First-principles data

| formula | space group | system | functional | remark | lowest principal elastic dipole moment at charge +2 and EF = Ev (positive sign: defect expands the lattice) [eV] | intermediate principal value of the force dipole tensor (elastic dipole, positive for dilation of the crystal) in the +2 charge state, EF at the valence band top [eV] | highest elastic dipole principal value for the defect with charge +2, Fermi level at the top of the valence band (expansion positive) [eV] |
|---|---|---|---|---|---|---|---|
| 4H-silicon carbide | - | Sn at an interstitial site, at the lowest point of the migration energy curve | HSE | a rival form or path lies close; not checked against measurements | 25.3 | 31.2 | 32.7 |
| diamond-cubic Ge | Fd-3m | P on Ge's site next to P on Ge's site, in its lowest form at each charge | HSE | the pair may not be bound | -2.7 | -2.4 | -2.4 |